LAK ΔSCF on r2SCAN geometries run on amorphous In-Ga oxide (In:Ga = 1:2), O atom (neighbours Ga at 1.95 Å (which has 5 O), Ga at 1.99 Å (5 O), In at 2.15 Å (5 O), In at 2.49 Å (5 O); 2.69 Å from the defect) at an O vacancy holding one H (charge +1; as H on metal; the missing O was bonded to 3 In and 1 Ga; nearest metals Ga at 1.9 Å, In at 2.1 Å, In at 2.3 Å, In at 2.7 Å and In at 3.6 Å) (remark: not checked against measurements; a learned potential made the glass; without the cell's charged background, about 0.2 eV higher per unit of positive charge) finished: core-level O 1s binding-energy shift (relative to its element's mean in the defect-free film) = 0.29 eV